{"compound": "CH2CHCHCH2 adsorbed on the (10-11) facet of Ni2Al3 with Al as the terminating layer", "method": "rev-vdW-DF2", "nearest surface Al distance from adsorbate C [Å]": 2.06, "r_max(C–C), adsorbate-internal bonds [Å]": 1.47}
{"compound": "CH3 adsorbed on (111)-oriented, Al/Sc-terminated Al3Sc after prior adsorption of 8.6 Cl atoms per nm²", "system": "1.16 nm² surface supercell", "method": "rev-vdW-DF2", "nearest surface Al distance from adsorbate C [Å]": 2.09, "nearest surface Sc distance from adsorbate C [Å]": 2.52, "maximum C-H bond length within the adsorbate [Å]": 1.11}